DFT results

We ran HSE06 at r²SCAN's lattice on Y on La's site next to interstitial H in hexagonal La2O3 in P-3m1 (charge +1, C1 symmetry) and found that its bond length r(H–O) in the defect centre is 0.973 angstrom and its H···O distance from the defect H atom to the nearest acceptor it points toward is 1.944 angstrom.

We ran RPBE at r²SCAN's lattice on a vacancy of Zr next to interstitial H in ZrSiO4 in I41/amd (charge -3, C1 symmetry) and found that its bond length r(H–O) in the defect centre is 0.982 angstrom and its H···O distance from the defect H atom to the nearest acceptor it points toward is 2.086 angstrom.

We ran PBEsol at r²SCAN's lattice on Hf on Ge's site next to interstitial H in alpha-quartz GeO2 in P3121 (charge +1, C1 symmetry) and found that its bond length r(H–O) in the defect centre is 1.048 angstrom and its H···O distance from the defect H atom to the nearest acceptor it points toward is 1.517 angstrom.

When the vacancy–H complex (v_Sn–H_i) in α-SnO in P4/nmm, no. 129 (charge -1, C1 but nearly Cs symmetry) is calculated with HSE06 at r²SCAN's lattice, the bond length r(H–O) in the defect centre is 0.968 angstrom and the H···O distance from the defect H atom to the nearest acceptor it points toward is 2.363 angstrom.